Computed values

TiWC₂ (space group #194)
functional: r2SCAN, intrinsic part, bands filled at 300 K
r2SCAN SHC: -15 ħ/e S/cm

HfTaN (space group #129)
functional: r2SCAN, intrinsic part, bands filled at 300 K
r2SCAN SHC: -414 ħ/e S/cm
r²SCAN intrinsic SHC for a spin current polarized along its flow direction: 81 ħ/e S/cm

Bi₇Pt₁₀O₂₄ (space group #1)
functional: r2SCAN, intrinsic part, bands filled at 300 K
r2SCAN SHC: 319 ħ/e S/cm
r²SCAN intrinsic SHC for a spin current polarized along its flow direction: 436 ħ/e S/cm

ordered Ta₀.₇₅Nb₀.₂₅ (space group #223)
functional: r2SCAN, intrinsic part, bands filled at 300 K
r2SCAN SHC: -111 ħ/e S/cm
r²SCAN intrinsic SHC for a spin current polarized along its flow direction: 0 ħ/e S/cm

BaPd₃Au₂ (space group #191)
functional: r2SCAN, intrinsic part, bands filled at 300 K
r2SCAN SHC: 166 ħ/e S/cm
r²SCAN intrinsic SHC for a spin current polarized along its flow direction: 42 ħ/e S/cm

LaPt3Se4 (space group Pm-3n)
functional: r2SCAN, intrinsic part, bands filled at 300 K
r2SCAN SHC: -37 ħ/e S/cm
r²SCAN intrinsic SHC for a spin current polarized along its flow direction: 0 ħ/e S/cm

ThPbSb (space group #129)
functional: r2SCAN, intrinsic part, bands filled at 300 K
r2SCAN SHC: -47 ħ/e S/cm
r²SCAN intrinsic SHC for a spin current polarized along its flow direction: 195 ħ/e S/cm

PaAl₂Ge (space group #123)
functional: r2SCAN, intrinsic part, bands filled at 300 K
r2SCAN SHC: -90 ħ/e S/cm
r²SCAN intrinsic SHC for a spin current polarized along its flow direction: 1 ħ/e S/cm

La2SbTe3 (space group P-4m2)
functional: r2SCAN, intrinsic part, bands filled at 300 K
r2SCAN SHC: -33 ħ/e S/cm
r²SCAN intrinsic SHC for a spin current polarized along its flow direction: 55 ħ/e S/cm

Pd₈Ge (space group #65)
functional: r2SCAN, intrinsic part, bands filled at 300 K
r2SCAN SHC: 562 ħ/e S/cm
r²SCAN intrinsic SHC for a spin current polarized along its flow direction: 331 ħ/e S/cm

Ti3WIr4 (space group I4/mmm)
functional: r2SCAN, intrinsic part, bands filled at 300 K
r2SCAN SHC: -121 ħ/e S/cm
r²SCAN intrinsic SHC for a spin current polarized along its flow direction: 51 ħ/e S/cm

rock-salt TaC
functional: r2SCAN, intrinsic part, bands filled at 300 K
r2SCAN SHC: -251 ħ/e S/cm
r²SCAN intrinsic SHC for a spin current polarized along its flow direction: 0 ħ/e S/cm

Bi₆CdTe₄ (space group #166)
functional: r2SCAN, intrinsic part, bands filled at 300 K
r2SCAN SHC: 361 ħ/e S/cm
r²SCAN intrinsic SHC for a spin current polarized along its flow direction: 204 ħ/e S/cm

IrPt3Cu4As (space group Amm2)
functional: r2SCAN, intrinsic part, bands filled at 300 K
r2SCAN SHC: 535 ħ/e S/cm
r²SCAN intrinsic SHC for a spin current polarized along its flow direction: 351 ħ/e S/cm

Rh₄Cd₃Pb (space group #229)
functional: r2SCAN, intrinsic part, bands filled at 300 K
r2SCAN SHC: 386 ħ/e S/cm
r²SCAN intrinsic SHC for a spin current polarized along its flow direction: 0 ħ/e S/cm

PtAuInBi (space group #187)
functional: r2SCAN, intrinsic part, bands filled at 300 K
r2SCAN SHC: -114 ħ/e S/cm
r²SCAN intrinsic SHC for a spin current polarized along its flow direction: 859 ħ/e S/cm

L12 ZrIr₃
functional: r2SCAN, intrinsic part, bands filled at 300 K
r2SCAN SHC: -98 ħ/e S/cm
r²SCAN intrinsic SHC for a spin current polarized along its flow direction: 0 ħ/e S/cm

CoSn-type PtTl
functional: r2SCAN, intrinsic part, bands filled at 300 K
r2SCAN SHC: 313 ħ/e S/cm
r²SCAN intrinsic SHC for a spin current polarized along its flow direction: 280 ħ/e S/cm

In₄PbBi₃ (space group #99)
functional: r2SCAN, intrinsic part, bands filled at 300 K
r2SCAN SHC: 923 ħ/e S/cm
r²SCAN intrinsic SHC for a spin current polarized along its flow direction: 56 ħ/e S/cm

NiAs-type PtBi
functional: r2SCAN, intrinsic part, bands filled at 300 K
r2SCAN SHC: 424 ħ/e S/cm
r²SCAN intrinsic SHC for a spin current polarized along its flow direction: 300 ħ/e S/cm

Na₂Pt₃Sb (space group #166)
functional: r2SCAN, intrinsic part, bands filled at 300 K
r2SCAN SHC: 154 ħ/e S/cm
r²SCAN intrinsic SHC for a spin current polarized along its flow direction: 374 ħ/e S/cm